crystal, case, theory, remark, "log10(r_net / s⁻¹) per site at 150 °C, competing reactions neglected", "log10(r_net / s⁻¹) per site at 250 °C, competing reactions neglected", "log10(r_net / s⁻¹) per site at 350 °C, competing reactions neglected"
amorphous SiO2 with 4.1 OH per nm², "reaction [C11H19O2]* + Ru(EtCp)2 → EtCp* + [C11H19O2]Ru(EtCp) (Ru(EtCp)2 = bis(ethylcyclopentadienyl)ruthenium) at a full inhibitor layer of 2,2,6,6-tetramethyl-3,5-heptanedione (enol) (bound by Hthd + OH* → C11H19O2* + H2O; 1.4 per nm²), 1.45 nm² cell, gas at 10 Pa", transition-state theory on HSE06-D3(BJ)//r²SCAN+rVV10, "not checked against measurements; a structure isn't fully relaxed; from a constrained structure, not a true saddle; one patch of a glass that a learned potential made; the final products' energy is unknown; the reference layer relaxed to a lower form; the slab has a lower form; with estimated vibrations", -97.6, -79.6, -67.3